Calculated properties

DFT-r2SCAN predicts that Sr6ZnRu2O12 (space group C2/m) has an electrons per atom (filled shells, Zn 3d) of 9.9, a band centre from the valence band top (filled shells, Zn 3d) of -4.50 eV, an electrons per atom (filled shells, Ru 4d) of 5.6, a band centre from the valence band top (filled shells, Ru 4d) of -4.22 eV, an electrons per atom (filled shells, O 2p) of 5.1 and a band centre from the valence band top (filled shells, O 2p) of -2.37 eV.